Calculated properties

orthorhombic MgCdZnHgTe4 (space group Pmm2); r2SCAN meta-GGA; longest distance from Te to its first shell of neighbours 2.835 Å